First-principles data

Within RPBE, a single molybdenum adatom on Co(0001) whose surface layer is a quarter Zn (remark: the added element's arrangement is assumed) is found to have a shortest distance to an Co atom at the transition state of the lowest-barrier hop of 2.17 Å, a hTS of the easiest hop (zero at the clean surface's outermost atom) of 1.53 Å, a Bader charge at the transition state of the lowest-barrier hop of 0.34 e and an absolute value of the Hirshfeld-projected spin moment on the adatom, easiest-hop TS of 3.00 μB.